Computed values

Task: estimate the GGA-PBEsol result for substitutional mercury on the silver site (Hg<sub>Ag</sub>) in cubic InAgCa<sub>2</sub> [Fm-3m] (1 out of 8).
Answer: density of states N(E) averaged over approximately E<sub>F</sub> ± 0.4 eV 0.615 states/eV per atom

Task: estimate the HSE06 hybrid DFT result for the (010) surface of Sc7Co2Se2 [Imm2] (6.9 Å film) (remark: doubtful: it includes the strain energy of another functional's geometry).
Answer: specific surface energy 1.9 J m-2

Task: estimate the r2SCAN meta-GGA result for the neutral ruthenium vacancy (V<sub>Ru</sub>) (14-fold site) in orthorhombic SnRu<sub>6</sub>Hf<sub>5</sub> [Immm] (24-atom supercell).
Answer: density of states N(E) averaged over approximately E<sub>F</sub> ± 0.4 eV 0.323 states/eV per atom

Q: What does DFT-LDA give for the (001) surface of RhCo4 [I4/mmm] (8.7 Å film) (remark: doubtful: it includes the strain energy of another functional's geometry)?
A: The specific surface energy is 3.5 J m-2.

Task: estimate the TPSS result for tetragonal PtK<sub>2</sub>I<sub>4</sub> [P4/mmm] (remark: doubtful: it includes the strain energy of another functional's geometry).
Answer: formation energy -1.0 eV per atom

Task: estimate the DFT-LDA result for a sheet of SrGe2I6.
Answer: electron affinity χ 3.9 eV

Task: estimate the DFT-LDA result for rhombohedral W<sub>2</sub>Mo<sub>3</sub>Al<sub>2</sub> [R-3m].
Answer: density of states N(E) averaged over approximately E<sub>F</sub> ± 0.4 eV 0.826 states/eV per atom

Task: estimate the GGA-PBEsol result for tetragonal Al<sub>2</sub>Ru<sub>3</sub>Mo [P4/mmm].
Answer: density of states N(E) averaged over approximately E<sub>F</sub> ± 0.2 eV 0.654 states/eV per atom, Voigt–Reuss–Hill shear modulus 112.5 GPa, Young's modulus E in the Hill approximation 292.3 GPa, elastic stiffness constant C<sub>11</sub> 351.9 GPa, elastic stiffness constant C<sub>12</sub> 164.7 GPa and elastic stiffness constant C<sub>13</sub> 200.6 GPa